With HSE06, we obtain for ordered LiCaBr0.5Cl2.5 (space group P1) a volume per atom of 25 Å³/atom.
Calculations on ordered Hf0.5Zr0.5GeO4 (space group Cm) with r²SCAN yield a volume per atom of 12 Å³/atom.
With PBEsol+U+D4, we obtain for ordered Zn0.5Hg0.5S (space group P3m1) (remark: doubtful: the gap is so narrow that the bands may be inverted) a hole effective mass m_h* harmonically averaged over directions of 0.170 mₑ.
With r2SCAN+rVV10, we obtain for B2 AlPd (space group Pm-3m) (biaxially strained by -1.2% in the (001) plane) (remark: doubtful: the k-mesh, or the interpolation on it, may be too coarse) an energy difference ΔE with respect to the unstrained lattice of 0.666 meV per atom and a mean in-plane stress σ_∥ (positive = tensile) of -1.262 GPa.
With LDA, we obtain for Al4PdSi (space group R-3m) a density of states within about 0.2 eV of the Fermi energy of 0.314 states/eV per atom.
With rVV10, we obtain for PtSn3S6Se2 (space group P3m1) a lowest zone-center optical phonon frequency (negative if imaginary) of 16.69 cm⁻¹.
Calculations on Ga5N2PSbAs (space group Cm) with PBEsol yield a bulk modulus B of 82 GPa.
With TM, we obtain for ordered Mg0.2Cd0.4Zn0.4Se (space group Imm2) (remark: doubtful: it includes the strain energy of another functional's geometry) a formation energy per atom of -0.7 eV/atom.
With HSE06, we obtain for AlTi (space group Pnma) a formation energy per atom of -0.4 eV/atom. When AlTi (P4/mmm) is measured, the formation enthalpy is -75 kJ/mol (298 K).
Calculations on Al3Ru4Zr (space group P4/mmm) with MACE-MPA-0 (machine-learned potential) yield a lowest zone-center optical phonon frequency (negative if imaginary) of 103.3 cm⁻¹.
With HSE06, we obtain for Ti3S (space group Cmcm) a formation energy per atom of -0.9 eV/atom.
With PET-OMat-S (machine-learned potential), we obtain for YCsSTe (space group R3m) a bulk modulus B of 33 GPa.
With PBEsol, we obtain for Pb2Cu2ScCa (space group P-3m1) a density of states within about 0.2 eV of the Fermi energy of 0.474 states/eV per atom.
Calculations on Sr2Ba4Te5S (space group Cm) with TM yield a hole effective mass m_h* harmonically averaged over directions of 0.454 mₑ.
With HSE06, we obtain for BeZn4S4Se (space group R3m) a calculated electronic band gap of 3.0 eV.
Calculations on Pb2GeSiO8 (space group C2/m) with optB86b-vdW (remark: doubtful: it includes the strain energy of another functional's geometry) yield a formation energy per atom of -1.5 eV/atom.